Computed values

Q: What does r2SCAN+rVV10 give for an isolated slab with 3 metal-atom layers built from bulk P42/nmc HfO2 in the (101) orientation (reference cell for hkl: 3.6 × 3.6 × 5.2 Å, adsorbate loading per face: 4 H2O per 45 Å²) (remark: not checked against measurements; the bare film is only metastable; it may have no barrier to the lower form; sensitive to the arrangement of H; only metastable)?
A: The shift in bulk-based ionization potential from the bare-slab value (averaged over both surfaces) is -1.96 eV.

Task: estimate the RPBE//r2SCAN+rVV10 result for the reaction O-La(iPrCp)2* + H2O + H2O → O-La(iPrCp)(OH)* + iPrCpH + H2O (co-reactant's ligand exchange; following O-H* + La(iPrCp)3 → O-La(iPrCp)2* + iPrCpH; the grafted La is bonded to two O and two OH of the surface) on α-cristobalite SiO2(101) with 4.9 single silanols per nm² (1.63 nm² cell) (remark: not checked against measurements).
Answer: co-adsorption energy of both molecules before reaction, negative if bound -0.75 eV, final-state energy with the by-product desorbed, referenced to the isolated reactants -0.51 eV, energy of reaction ΔEr at the most favourable site studied (reactants and products both separated) -0.53 eV, pre-desorption reaction energy E_rxn (vs. separated reactants) -0.49 eV and desorption energy of both gaseous products -0.02 eV